Simulation summary

When YCrWO6 (P-31c, no. 163) is calculated with r2SCAN+U, the electron density-of-states effective mass is 2.8 m_e, the effective density of states for electrons at room temperature is 1.2e+20 per cm³, the spacing of the two lowest conduction bands in the spin channel of the CBM is 0.12 eV, the ΔE from CBM to opposite-spin CBM is 0.08 eV, the hole effective mass is 6.2 m_e and the DOS effective mass m*_DOS (holes) is 10 m_e.
When YTi2 (Cmcm, no. 63) is calculated with r²SCAN, the modulus of rigidity (G) is 37.5 GPa, the elastic modulus (E) is 93.8 GPa, the Poisson's ratio is 0.25, the calculated density is 4.53 g/cm³, the modulus of hydrostatic compression is 62.7 GPa and the universal anisotropy is 0.14.